First-principles data

compound  space group  functional  remark  highest zone-center phonon frequency [cm-1]
In3NaP2Te2  P-4m2  DFT-PBEsol  without LO-TO splitting  305
Ge3C  P-3m1  DFT-PBEsol  without LO-TO splitting  897